DFT results

Crystal	Case	Functional	Remark	Vacuum level difference between the polar faces (positive minus negative) [eV]
a free-standing (001) film of 6 cation layers cut from polar orthorhombic (Pca21) Hf0.5Zr0.5O2	polar axis c, Hf and Zr in alternate planes, with 3 H2O taken up on each face per 26 Å² cell, faces named by its polarization as cut	PBEsol on r2SCAN+rVV10 geometries	not checked against measurements; the film left that phase as it relaxed, and what it became depends on the search; some molecules are loosely bound and turn easily; sensitive to the arrangement of H	0.85